Calculated properties

Formula, Symmetry, Case, Functional, Remark, Transition level above valence band (0/-1) [eV], Transition level below conduction band (0/-1) [eV]
LiGeSe₂, "P1̄, No. 2", "P-on-Se substitution (PSe), Wyckoff site 2i, x = 0.29, y = 0.78, z = 0.4", r2SCAN with HSE06 band edges, further charges may be stable, 0.78, 1.29